Simulation summary

According to r2SCAN+rVV10, a single Cu atom on free-standing graphene with a four-atom hole made by removing one C and the three atoms bonded to it, whose 6 rim atoms each carry one H (adatom at its adsorption site, supercell with 74 sheet atoms) has a work function (on the atom's side) of 4.02 eV.